Calculations on monoclinic Na4CaSi2Se6 (C2) with r²SCAN shifted to the HSE06 gap yield a long-wavelength limit of the optical refractive index n∞ of 2.19, an ε_inf of 4.79, a real part of the complex refractive index at 589 nm of 2.29, a zero-frequency electronic birefringence Δn(0) of 0.108, a Δn(589 nm) of 0.119 and an Abbe number (νd) of 15.

With HSE06 hybrid DFT, we obtain for triclinic Ni3Mo2O8(SeO3) (P-1) a maximum absolute local magnetic moment on Ni (atomic-sphere integration) of 1.71 Bohr magnetons and a maximum absolute local magnetic moment on O (atomic-sphere integration) of 0.11 Bohr magnetons.

With r2SCAN meta-GGA, we obtain for the 99Ru Mössbauer spectrum of La2NiRuB2N2 (P-4m2) an isomer shift at Ru nuclei with respect to a metallic Ru absorber of 0.01 mm/s, a ruthenium nuclear quadrupole coupling e²Qq of 1.12 mm/s, an electric field gradient (EFG) Vzz at ruthenium nuclei of 14.4 ×10²¹ V/m² and a Ru quadrupolar asymmetry parameter ηQ of 0.00.

With r2SCAN meta-GGA, we obtain for triclinic Ce2Te4O11Cl2 (P-1) a single-crystal elastic constant C24 of 5.1 GPa, a single-crystal elastic constant C25 of 5.4 GPa, a single-crystal elastic constant C26 of -3.0 GPa, a single-crystal elastic constant C34 of 5.3 GPa, a single-crystal elastic constant C35 of -1.2 GPa and a single-crystal elastic constant C36 of -3.1 GPa.

With r2SCAN meta-GGA, we obtain for tetragonal HfPt5Ge (P4/mmm) a single-crystal elastic constant C11 of 320 GPa, a single-crystal elastic constant C12 of 191 GPa, a single-crystal elastic constant C13 of 168 GPa, a single-crystal elastic constant C33 of 329 GPa, a single-crystal elastic constant C44 of 85.8 GPa and a single-crystal elastic constant C66 of 115 GPa.

With r2SCAN meta-GGA, we obtain for pyrochlore Pr2Ru2O7 a 5d orbital population per Pr atom (occupied states) of 1.2, a centre of gravity of the occupied Pr 5d states with respect to the top of the valence band of -4.52 eV, a 4d orbital population per Ru atom (occupied states) of 5.9, a centre of gravity of the occupied Ru 4d states with respect to the top of the valence band of -3.48 eV, a 2p orbital population per O atom (occupied states) of 4.9 and a centre of gravity of the occupied O 2p states with respect to the top of the valence band of -4.09 eV.

With r²SCAN+rVV10, we obtain for orthorhombic Ba2GaTeSe5 (Cmc21) a density of states at the Fermi energy of 0.065 per eV per atom.

With r2SCAN meta-GGA, we obtain for cubic TiCrMnIr (F-43m) a ⟨q_Bader⟩(Ti) of 1.38 e, a ⟨q_Bader⟩(Cr) of 0.33 e, a ⟨q_Bader⟩(Mn) of 0.50 e and a ⟨q_Bader⟩(Ir) of -2.21 e.

Calculations on orthorhombic Y2Ni2Ga (Cmmm) with r2SCAN meta-GGA yield a rigidity modulus of 39.9 GPa, an elastic modulus (E) of 104 GPa, a ν of 0.31, a volumetric mass density of 6.40 g/cm^3, a bulk modulus B of 89.8 GPa and a universal elastic anisotropy index of 0.55.

Calculations on trigonal Sr3InTi2O9 (P-3m1) with r2SCAN meta-GGA yield a Drude plasma energy ħΩ_p of 1.52 eV, a vF,rms of 1.98 ×10⁵ m/s, a ρ0 × λ of 45.0 ×10⁻¹⁶ Ω m², a minimum plasma frequency of 1.37 eV, a ħω_p (max) of 1.59 eV and a resistivity scaling figure of merit ρλ for the best axis of 41.6 ×10⁻¹⁶ Ω m².

With r²SCAN + SOC, we obtain for triclinic BiTe2Br4 (P-1) a hole-band spin splitting of 0.00 meV, a valence-band linear Rashba/Dresselhaus spin-splitting coefficient of 0.00 eV Å, a SOC-induced conduction-band spin splitting of 0.00 meV and a spin-splitting parameter α of the conduction band of 0.00 eV Å.

With r2SCAN meta-GGA, we obtain for orthorhombic CrFe5Rh6 (Immm) a Drude plasma energy ħΩ_p of 3.81 eV, a vF,rms of 4.06 ×10⁵ m/s, a ρ0 × λ of 20.0 ×10⁻¹⁶ Ω m², a minimum plasma frequency of 3.66 eV, a ħω_p (max) of 4.03 eV and a resistivity scaling figure of merit ρλ for the best axis of 18.0 ×10⁻¹⁶ Ω m².

Calculations on VO(SO4)·6H2O (P-1) with r²SCAN+U+rVV10 yield a formation energy relative to the convex hull of 1 meV per atom and a volumetric mass density of 2.08 g/cm^3. When VOSO4(H2O)6 (stanleyite) is measured, the density is 2.01 g/cm³ (X-ray cell).

Calculations on rhombohedral Sc3Ni7B2 (R-3m) with r2SCAN meta-GGA yield a 3d orbital population per Sc atom (occupied states) of 1.9, an EF-referenced center of mass of the occupied Sc 3d partial DOS of -2.48 eV, a 3d orbital population per Ni atom (occupied states) of 8.8, an EF-referenced center of mass of the occupied Ni 3d partial DOS of -2.54 eV, a 2p orbital population per B atom (occupied states) of 2.8 and an EF-referenced center of mass of the occupied B 2p partial DOS of -4.68 eV.

Calculations on monoclinic Zr3NiSi3 (C2/m) with r2SCAN meta-GGA yield an electric field gradient (EFG) Vzz at nickel nuclei of 2.24 ×10²¹ V/m², a Ni quadrupolar asymmetry parameter ηQ of 0.65, a Ni quadrupolar coupling constant CQ (absolute value) of 8.78 MHz and a highest nuclear quadrupole resonance frequency of nickel of 4.69 MHz.

With r2SCAN meta-GGA, we obtain for TaPd12Sn3 (P4/mmm) a perceptual lightness L* of 84, a CIELAB red-green coordinate a* of 0.00, a CIELAB b* (+ yellow, − blue) of 4 and a CIELAB chroma of 4.

With r²SCAN+U, we obtain for triclinic LiFeMo2O8 (P-1) a mean Li Bader volume of 3.4 Å³, a mean Fe Bader volume of 7.5 Å³, a mean Mo Bader volume of 10.4 Å³ and a mean O Bader volume of 16.0 Å³.

Calculations on cubic Sc6Pd7Al16 (Fm-3m) with r2SCAN meta-GGA yield a bulk elastic modulus of 123 GPa.

Calculations on monoclinic Fr2KCu2Cl6 (C2/m) with r²SCAN+rVV10 yield a density of states at the Fermi energy of 0.67 per eV per atom.

Calculations on Cr2Ti5O13 (P-1) with r²SCAN+U yield a ⟨q_Bader⟩(Cr) of 1.88 e, a ⟨q_Bader⟩(Ti) of 2.41 e and a ⟨q_Bader⟩(O) of -1.22 e.

Calculations on Tl2Ac2HfS6 (C2/m) with r²SCAN+rVV10 shifted to the HSE06 gap yield a theoretical E_onset − Eg of 0.67 eV, a direct-transition absorption onset at α = 10 × 10⁴ cm⁻¹ of 3.47 eV, a direct optical absorption coefficient α at λ = 589 nm of 0.00 per μm and a maximum theoretical PV efficiency for a 0.5-micrometer-thick absorber (direct absorption only) of 3.8 %.

Calculations on monoclinic GdO(OH) (P21/m) with r2SCAN meta-GGA yield a theoretical direct gap Eg^dir of 4.44 eV.

With r²SCAN+rVV10, we obtain for triclinic PtSBr2 (P-1) an electron band mass of 0.73 m_e.

With r²SCAN+U, we obtain for orthorhombic FeSc2NpO8 (Cmmm) a theoretical electronic band gap of 1.18 eV.

Calculations on monoclinic Cs2La2HfS6 (C2/m) with r²SCAN+rVV10 yield a first-neighbor distance r(Hf–S) of 2.57 Å, a first-neighbor distance r(La–S) of 2.88 Å and a first-neighbor distance r(Cs–S) of 3.46 Å.

Calculations on rhombohedral Cs3Cu3P2 (R-3m) with HSE06 hybrid DFT yield a theoretical direct gap Eg^dir of 2.04 eV and a theoretical electronic band gap Eg with SOC included of 1.87 eV.

With r2SCAN meta-GGA, we obtain for tetragonal LaCu2Zn2 (I4/mmm) an ε′(633 nm) of -10 and an imaginary part of the dielectric function at 633 nm of 9.5.

With r2SCAN meta-GGA, we obtain for monoclinic VO2F (Cc) an electron band mass of 1.10 m_e.

With r2SCAN meta-GGA, we obtain for cubic In7IrVO8 (F-43m) an atomic volume of 15.5 Å3/atom.

Calculations on orthorhombic Ni5PtZn2 (Cmmm) with r2SCAN meta-GGA yield a first-neighbor distance r(Ni–Zn) of 2.48 Å, a shortest Ni–Ni distance of 2.51 Å and a first-neighbor distance r(Ni–Pt) of 2.57 Å.

Calculations on half-Heusler HfIrAs (F-43m) with r2SCAN meta-GGA yield a theoretical electronic band gap of 0.00 eV.

With HSE06 hybrid DFT, we obtain for hexagonal Y3RhPt2Sn3 (P-62m) a theoretical electronic band gap of 0.00 eV.